According to PET-MAD-S 1.6+D3(BJ) (machine-learned potential), KNaBeGeCl6 in R3, No. 146 has a formation energy from the elements of -1.67 eV atom⁻¹. At the MACE-MPA-0 (machine-learned potential) level, YLu2TaO7 in Cmcm, No. 63 shows a formation energy from the elements of -3.63 eV atom⁻¹. At the PBEsol level, BaMgSn2O6 in R3, No. 146 shows a formation energy from the elements of -2.16 eV atom⁻¹. At the HSE06 level, Fe3Co4Pt3 in P3m1 (remark: doubtful: it includes the strain energy of another functional's geometry) shows a formation energy from the elements of -0.18 eV atom⁻¹. At the PBEsol level, Y5Ga4 in C2/m, No. 12 shows a formation energy from the elements of -0.62 eV atom⁻¹. According to r2SCAN-L, Na2ThF6 in Immm has a formation energy from the elements of -3.69 eV atom⁻¹. At the PBEsol level, Mg2Fe3In in R-3m, No. 166 shows a formation energy from the elements of 0.15 eV atom⁻¹. According to LDA, ordered SnTaSe3.5Te0.5 in Pm, No. 6 (remark: doubtful: it includes the strain energy of another functional's geometry) has a formation energy from the elements of -0.44 eV atom⁻¹. According to LDA, Ni7GaAs2 in I4/mmm, No. 139 (remark: doubtful: it includes the strain energy of another functional's geometry) has a formation energy from the elements of -0.26 eV atom⁻¹. According to MS-B86bl, Mn3AgAl4 in Pmmm, No. 47 (remark: doubtful: it includes the strain energy of another functional's geometry) has a formation energy from the elements of -0.15 eV atom⁻¹. According to MACE-MPA-0 (machine-learned potential), Ca2TaO4 in I4/mmm, No. 139 has a formation energy from the elements of -2.95 eV atom⁻¹. At the PBEsol level, MoAl2SbO8 in Cmmm, No. 65 (remark: not the ground state) shows a formation energy from the elements of -2.32 eV atom⁻¹. According to PBEsol, Ni5CuGa4 in P4/mmm, No. 123 has a formation energy from the elements of -0.35 eV atom⁻¹. At the PBEsol level, SrHfF6 in R-3, No. 148 shows a formation energy from the elements of -3.91 eV atom⁻¹. At the vdW-DF2 level, ordered SrCoGe0.5Si0.5 in P4mm, No. 99 (remark: doubtful: it includes the strain energy of another functional's geometry) shows a formation energy from the elements of -0.35 eV atom⁻¹. According to r²SCAN, LiSc2CSn in P4/mmm, No. 123 has a formation energy from the elements of -0.59 eV atom⁻¹. At the LDA level, ZrTaSiGe in Pmmm, No. 47 (remark: doubtful: it includes the strain energy of another functional's geometry) shows a formation energy from the elements of -0.39 eV atom⁻¹. According to PBEsol, La2CrAlO6 in P4/mmm, No. 123 (remark: not the ground state) has a formation energy from the elements of -3.09 eV atom⁻¹. According to HSE06, SrMg5Sn2O in Cm, No. 8 has a formation energy from the elements of -0.65 eV atom⁻¹. At the r²SCAN level, Y2ScIrGa3Sn2 in Amm2 shows a formation energy from the elements of -0.77 eV atom⁻¹. At the PBEsol level, Hf2PdSi2 in C2/m, No. 12 shows a formation energy from the elements of -0.93 eV atom⁻¹. At the r²SCAN level, SrCd2YTe4 in Imma (Imma order with 62% unlike pairs) shows a formation energy from the elements of -1.08 eV atom⁻¹. According to HSE06, HfCuGa2 in Cmcm, No. 63 has a formation energy from the elements of -0.36 eV atom⁻¹. According to MS2, ZrAg3S4 in P-43m, No. 215 has a formation energy from the elements of -0.47 eV atom⁻¹. According to PBEsol, NaAlZr2O6 in Pmm2, No. 25 has a formation energy from the elements of -2.89 eV atom⁻¹. According to HSE06, ScRu2BP in Cmcm has a formation energy from the elements of -0.79 eV atom⁻¹. At the r²SCAN level, FePtP6 in C2/m, No. 12 shows a formation energy from the elements of -0.51 eV atom⁻¹. At the HSE06 level, ordered Ca3Si0.5Ge0.5O in P4/mmm, No. 123 shows a formation energy from the elements of -1.55 eV atom⁻¹. At the HSE06 level, Na2MgSnCl6 in R3, No. 146 (remark: doubtful: it includes the strain energy of another functional's geometry) shows a formation energy from the elements of -1.64 eV atom⁻¹. According to optB88-vdW, ordered HgSn0.5Si0.5As2 in I-42m, No. 121 (remark: doubtful: it includes the strain energy of another functional's geometry) has a formation energy from the elements of 0.10 eV atom⁻¹. At the HSE06 level, YCo2B2 in I4/mmm, No. 139 (remark: doubtful: it includes the strain energy of another functional's geometry) shows a formation energy from the elements of -0.37 eV atom⁻¹. According to r2SCAN+rVV10, PtNi8CuSn2 in P3m1, No. 156 has a formation energy from the elements of -0.01 eV atom⁻¹.